Computed values

germanium vacancy close to the Ge(001)/HfO$_{2}$ interface, 0.5 Å into the Ge from interface 1, the upper (001) face of Ge against HfO2, at a site bonded to 2 Ge + 2 O
functional: HISS
remark: one site in one model; one charge is only metastable; includes a wider rearrangement of the stack; not converged with the cell's size; the same calculation in HSE06 missed its lab check
E(-1/-2) − E$_{V}$, with E$_{V}$ of Ge: 1.88 eV
E(-1/-4) − E$_{V}$, with E$_{V}$ of Ge: 1.42 eV
E(-2/-3) − E$_{V}$, with E$_{V}$ of Ge: 1.09 eV
E(-3/-4) − E$_{V}$, with E$_{V}$ of Ge: 1.29 eV

B on Ge's site with added H near the interface of GeO2 on Ge(001), 3.6 Å into the Ge from interface 1
functional: HSE06
remark: one site in one model; this method missed its lab check
E(0/-1) − E$_{V}$, with E$_{V}$ of Ge: 0.49 eV
E(-1/-2) − E$_{V}$, with E$_{V}$ of Ge: 0.64 eV